Calculated properties

We ran r²SCAN + Landauer transport on H at the Σ5 [001] symmetric tilt grain boundary with (310) boundary plane in fcc Ir (interstitial, 1.07 solute atoms per nm²) (remark: this method missed its lab check on pure metals' clean boundaries; may not be converged) and found that its ΔRA relative to the clean boundary is 0.006 fΩ m², its RA is 0.795 fΩ m², its 1 − T̄ (T̄ = mean electron transmission probability) is 61.9 % and its area-normalised Landauer conductance, G/A is 0.7787 ×10¹⁵ S/m².
When 4-atom Mn cluster supported on α-cristobalite SiO₂(101) with a single-silanol density of 4.9 nm⁻² is calculated with r²SCAN+rVV10 (remark: this method missed its lab check; reactions weren't searched for, so a lower one may exist), the energy of a surface-bond-breaking form relative to the ground-state intact form is -1.90 eV.
When the Σ33 (225)[1-10] symmetric tilt grain boundary in bcc Ta is calculated with RPBE (remark: the same calculation in r2SCAN missed its lab check; may depend on the cell's size), the σ_GB (grain boundary energy) is 0.956 J/m2.
When polar orthorhombic (Pca21) Hf0.5Zr0.5O2 with Dy on 12.5% of the cation sites and compensating vacancies on 3.12% of the O sites (stress-free, one quasi-random Hf14Zr14Dy4O62 cell) is calculated with LDA, the direction-averaged clamped-strain static permittivity is 24.8, the long-axis (a) static dielectric constant, strain-clamped is 20.9, the ε_22^S (static) is 24.9 and the static dielectric constant along the polar c axis at fixed strain is 28.6.